crystal	symmetry	theory	remark	result
URuRhZn	#129	r2SCAN	-	highest magnetic moment on any atom 1.71 μ_B; net magnetization 0.30 T; modulus of the electron spin polarization P(E$_{F}$) 44 %; energy advantage of parallel spin alignment over the best alternative arrangement 65.3 meV per magnetic atom
elpasolite Cs$_{2}$KEuF$_{6}$	-	r2SCAN	-	highest magnetic moment on any atom 5.87 μ_B; net magnetization 0.32 T; energy advantage of parallel spin alignment over the best alternative arrangement 0.0 meV per magnetic atom
Rb$_{2}$MgNiCl$_{6}$	#164	r2SCAN+rVV10	-	highest magnetic moment on any atom 1.56 μ_B; net magnetization 0.00 T; energy advantage of parallel spin alignment over the best alternative arrangement -103 meV per magnetic atom
FeMoI$_{5}$	#12	r2SCAN+U+rVV10	-	highest magnetic moment on any atom 3.59 μ_B; net magnetization 0.00 T; energy advantage of parallel spin alignment over the best alternative arrangement -57.5 meV per magnetic atom
RbFeF$_{5}$	#8	r2SCAN+U	the magnetic order is undecided	highest magnetic moment on any atom 3.17 μ_B; net magnetization 0.38 T; energy advantage of parallel spin alignment over the best alternative arrangement 0.0 meV per magnetic atom
PbU2O4Br4	C2/m	r2SCAN+rVV10	-	highest magnetic moment on any atom 0.88 μ_B; net magnetization 0.00 T; energy advantage of parallel spin alignment over the best alternative arrangement -13 meV per magnetic atom
CoMnO4H	P21212	r2SCAN	-	highest magnetic moment on any atom 2.37 μ_B; net magnetization 0.00 T; energy advantage of parallel spin alignment over the best alternative arrangement -23 meV per magnetic atom
NaGd$_{3}$N$_{2}$F$_{4}$	#164	PBE	-	highest magnetic moment on any atom 6.79 μ_B; net magnetization 0.00 T; energy advantage of parallel spin alignment over the best alternative arrangement -3 meV per magnetic atom